{"formula": "K3NaCl8F4", "sg": "I4/mmm", "xc": "LAK", "remark": "doubtful: it includes the strain energy of another functional's geometry", "E_f [eV/atom]": -1.58}
{"formula": "C8H9IN2O3", "sg": "P-1, #2", "xc": "rVV10", "E_f [eV/atom]": -0.39}
{"formula": "CdScPdNi", "sg": "F-43m, #216", "xc": "DFT-LDA", "E_f [eV/atom]": -0.52}
{"formula": "SrNa2SiTe4", "sg": "I222, #23", "xc": "DFT (PBEsol)", "E_f [eV/atom]": -0.77}
{"formula": "Cd5Cu", "sg": "P4/mmm, #123", "xc": "PET-OMAD-S (machine-learned potential)", "E_f [eV/atom]": 0.02}
{"formula": "TaNbC2", "sg": "P-3m1", "xc": "PET-MAD-S 1.6 (machine-learned potential)", "E_f [eV/atom]": -0.60}
{"formula": "Fe2Pt2PdNi", "sg": "P4mm, #99", "xc": "PET-OMat-S (machine-learned potential)", "E_f [eV/atom]": -0.15}
{"formula": "Mg2Y2O5", "sg": "P63/mmc, #194", "xc": "vdW-DF2", "remark": "doubtful: it includes the strain energy of another functional's geometry", "E_f [eV/atom]": -3.49}